Within r²SCAN, ZrGeO4 (zirconium germanate) (#88) is found to have a ratio of the best direction's lattice thermal conductivity to the worst's at 600 K by the Boltzmann equation in r2SCAN of 1.51, a lattice thermal conductivity in its worst direction at 600 K by the Boltzmann equation in r2SCAN of 5.00 W/(m K), a mean width of the phonons, as a share of their frequency, at 600 K by the Boltzmann equation in r2SCAN of 2.5 %, a lattice thermal conductivity in its best direction at 600 K by the Boltzmann equation in r2SCAN of 7.55 W/(m K), a free path beyond which half of the heat is carried at 600 K by the Boltzmann equation in r2SCAN of 14.1 nm and a mean lattice thermal conductivity with one isotope of each element at 600 K by the Boltzmann equation in r2SCAN of 6.76 W/(m K).